According to SCAN, monoclinic MgAgAlTe3 (#8) has a harmonic mean of the directional hole effective masses of 0.647 m_0. At the HSE06 level, Au2HgSiS4 (I-42m) (remark: doubtful) shows a harmonic mean of the directional hole effective masses of 0.295 m_0. According to r²SCAN, trigonal BaCa2SrNb2O9 (#164) (remark: doubtful) has a harmonic mean of the directional hole effective masses of 1.979 m_0. According to MS1, tetragonal LuInOSe2 (#129) (remark: doubtful) has a harmonic mean of the directional hole effective masses of 0.939 m_0. At the r²SCAN level, tetragonal LuAs2O4Cl (#123) shows a harmonic mean of the directional hole effective masses of 1.086 m_0. At the LDA level, cubic perovskite CsHgF3 (Pm-3m) (-1.2% biaxial strain in the (111) plane) (remark: doubtful) shows a harmonic mean of the directional hole effective masses of 0.739 m_0. According to LDA, monoclinic Sb2SO6 (#15) (remark: doubtful: it relaxed to a cell whose proportions differ from the given one's by over 8%) has a harmonic mean of the directional hole effective masses of 1.285 m_0. At the PBEsol level, orthorhombic ordered Cs0.6Li0.4Br (#44) shows a harmonic mean of the directional hole effective masses of 1.081 m_0, a Hill shear modulus of 7.90 GPa, a modulus of elasticity (Hill average) of 20.36 GPa, a Poisson's ratio (Voigt–Reuss–Hill average) of 0.288 and a polycrystalline longitudinal elastic wave velocity vl of 2.534 km s⁻¹. At the r²SCAN+D3(BJ)-ATM level, monoclinic Cd2Si2P3Sb (#5) shows a harmonic mean of the directional hole effective masses of 0.217 m_0. At the r²SCAN level, tetragonal Pb3Zn2Te5 (#119) shows a harmonic mean of the directional hole effective masses of 0.417 m_0. At the LDA level, Ca2MgTe3 (P-3m1) shows a harmonic mean of the directional hole effective masses of 0.318 m_0. According to AM05, tetragonal Ag2TlPO4 (#121) has a harmonic mean of the directional hole effective masses of 1.405 m_0. According to PBEsol, monoclinic Rb3ICl2F6 (#12) (remark: doubtful) has a harmonic mean of the directional hole effective masses of 8.908 m_0. At the HSE06 level, triclinic BaSiTe3 (#2) (remark: doubtful) shows a harmonic mean of the directional hole effective masses of 0.894 m_0. At the PBEsol level, monoclinic Lu4S4TeSe (#12) (remark: doubtful) shows a harmonic mean of the directional hole effective masses of 0.324 m_0. According to r²SCAN, rhombohedral In5Ga2As3P4 (#160) has a harmonic mean of the directional hole effective masses of 0.129 m_0. According to HSE06, tetragonal AgMgZnGaS4 (#82) has a harmonic mean of the directional hole effective masses of 0.748 m_0 and a ΔE_mix vs. I-42m AgZn2GaS4 and I-42m AgMg2GaS4 of -0.021 meV/atom. At the PBEsol+D3(BJ) level, tetragonal BaSrLa4Zn2O10 (#97) shows a harmonic mean of the directional hole effective masses of 1.010 m_0. According to PBEsol, rhombohedral MgCd3Zn3Se7 (#160) has a harmonic mean of the directional hole effective masses of 0.235 m_0, a Hill shear modulus of 19.12 GPa, a modulus of elasticity (Hill average) of 51.43 GPa, a stiffness matrix element C11 of 83.98 GPa and a stiffness matrix element C12 of 40.42 GPa. At the HSE06 level, monoclinic Mg4GeSe3S2 (#8) shows a harmonic mean of the directional hole effective masses of 0.189 m_0, a frequency of the highest optical mode at Γ in the computed cell of 264.6 1/cm and a ΔE_mix vs. I4 Mg4GeS5 and I4 Mg4GeSe5 of 9.908 meV/atom. At the HSE06 level, rhombohedral Ca2In4S7O (#160) shows a harmonic mean of the directional hole effective masses of 0.833 m_0. According to HLE17, Mg5STe4 (R3m) has a harmonic mean of the directional hole effective masses of 0.657 m_0. According to r²SCAN, tetragonal Zr2Pt2GaBi (#122) has a harmonic mean of the directional hole effective masses of 0.452 m_0. At the BEEF-vdW level, rhombohedral TlHCl2 (#166) shows a harmonic mean of the directional hole effective masses of 3.058 m_0, a stiffness matrix element C11 of 11.26 GPa, a stiffness matrix element C12 of 8.98 GPa, a stiffness matrix element C13 of 10.44 GPa and a stiffness matrix element C33 of 19.20 GPa. According to TM, tetragonal YSbO2F2 (#115) has a harmonic mean of the directional hole effective masses of 1.062 m_0 and a median energy of optical transitions of 6.301 eV. At the PBEsol level, RbKPtH2 (R3m) (remark: doubtful) shows a harmonic mean of the directional hole effective masses of 8.821 m_0. At the PBEsol+SOC level, tetragonal Li2RaSnSe4 (#121) shows a harmonic mean of the directional hole effective masses of 0.804 m_0. At the WC level, MgGa2SnN4 (I-42m) shows a harmonic mean of the directional hole effective masses of 0.346 m_0. According to TPSS, rhombohedral Ir4As4TeSe3 (#146) has a harmonic mean of the directional hole effective masses of 0.453 m_0. According to PBEsol, trigonal BeMg3SeTe3 (#156) has a harmonic mean of the directional hole effective masses of 0.444 m_0, a Hill shear modulus of 15.00 GPa, a modulus of elasticity (Hill average) of 40.25 GPa, a stiffness matrix element C11 of 61.86 GPa and a stiffness matrix element C12 of 31.32 GPa. At the rVV10 level, trigonal InGa7Se6S2 (#156) shows a harmonic mean of the directional hole effective masses of 0.128 m_0, a Hill shear modulus of 17.42 GPa, a modulus of elasticity (Hill average) of 44.11 GPa, a stiffness matrix element C11 of 85.01 GPa and a stiffness matrix element C12 of 24.79 GPa. According to r²SCAN, rhombohedral ordered Sr0.5Ca0.5S (#166) has a harmonic mean of the directional hole effective masses of 0.544 m_0.